Simulation summary

We ran r2SCAN+rVV10 on GaSnCl3 (R-3) and found that its field gradient Vzz (Cl) is 8.41 ×10²¹ V/m², its field gradient's asymmetry (Cl) is 0.55, its quadrupole coupling size (Cl) is 16.6 MHz and its highest NQR line (Cl) is 8.71 MHz.

When Rh5SnB2 (Immm, no. 71) is calculated with r2SCAN, the states at Fermi level with spin-orbit coupling is 0.53 per eV per atom.